First-principles data

| compound | space group | case | theory | mean distance to the nearest neighbour [Å] | distance between the film's outermost nuclei [Å] | shortest distance between two atoms [Å] |
|---|---|---|---|---|---|---|
| AgCuAu2Sn2 (110) surface | Cmme | 5.3 Å thick | DFT (r2SCAN) | 2.659 | 3.095 | 2.528 |